Computed values

| formula | symmetry | case | functional | remark | result |
|---|---|---|---|---|---|
| PtPdSi2 | Pmn21 | - | PET-OMAD-S (machine-learned potential) | - | lowest optical phonon at the zone centre (negative if imaginary) 58.52 cm⁻¹ |
| orthorhombic In₄PAs₃ | Amm2 | Sn_As defect (site 2 of 2), 8.33% Sn-doped | PBEsol | - | lattice constant a 4.291 Å; lattice constant b 8.527 Å; lattice constant c 12.21 Å; mean distance from the doped site to its 4 nearest neighbours 2.748 Å; change in volume per atom 1.404 % |
| Cs2InBiBrCl5 | I4mm | - | PET-OMat-S (machine-learned potential) | - | volume 39.4 Å³/atom |
| orthorhombic MnSiO₄ | Cmmm | neutral Vac_Si defect, periodic cell with 36 atoms | PBE | - | mean outward shift of the defect site's first shell of neighbours 0.177 Å; largest shift of a host atom 0.234 Å |
| tetragonal WGeSi (110) surface | I4mm | 11.6 Å thin film | optB86b-vdW | - | work function 4.55 eV |
| monoclinic HfZrO₄ | Pc | - | revTPSS | doubtful: it includes the strain energy of another functional's geometry | energy of mixing from HfO2 and ZrO2 in the Pca21 structure 0.447 meV/atom |
| orthorhombic HfZrC | Pmn2₁ | W_Hf defect, site fraction 1/8 | PET-OMat-S (machine-learned potential) | - | substitution energy 0.67 eV |
| orthorhombic Sn₃Ge₅ | Amm2 | neutral Cuᵢ defect, periodic cell with 32 atoms | PBE | - | density of states within about 0.4 eV of the Fermi level 0.162 states/eV per atom |
| monoclinic CdMgZnO₃ | Cm | - | RPBE | - | energy of formation -1.63 eV/atom |
| tetragonal Si₃C | P-4m2 | neutral Vac_C defect, periodic cell with 32 atoms | PBE | - | mean outward shift of the defect site's first shell of neighbours -0.070 Å; largest shift of a host atom 0.328 Å |
| orthorhombic BaPd₂SbBi | Pmm2 | Au_Pd defect (site 1 of 4), 25% Au-doped | PBE | - | lattice constant a 4.897 Å; lattice constant b 4.917 Å; lattice constant c 11.04 Å; mean distance from the doped site to its 4 nearest neighbours 2.847 Å; change in volume per atom 2.055 % |
| tetragonal ZrHfN₂ (110) surface | P4/mmm | 4.5 Å thin film | PBEsol | - | mean distance to the nearest neighbour 2.198 Å; distance between the film's outermost nuclei 2.345 Å; shortest distance between two atoms 2.163 Å |
| orthorhombic MgCdZn₂O₄ | Amm2 | - | SevenNet-l3i5 (machine-learned potential) | - | volume 14.1 Å³/atom |
| Al2PAs | P-4m2 | neutral Al-on-As antisite, 32-atom cell | PBEsol | doubtful: the moment doesn't fit the electron count, so bands are partly filled on this k-mesh | net spin moment of the cell 1.663 μB; largest spin moment on one atom 0.167 μB |
| rhombohedral BeZn₃S₃Se | R3m | neutral Vac_Se defect, periodic cell with 32 atoms | PBEsol | - | calculated widest gap near the Fermi level 1.419 eV; calculated gap between filled and empty levels 1.419 eV |
| CrHf2CN2 | P3m1 | neutral C-on-N antisite (next to 6 Hf), 24-atom cell | PBEsol | - | mean outward shift of the defect site's first shell of neighbours -0.018 Å; largest shift of a host atom 0.025 Å |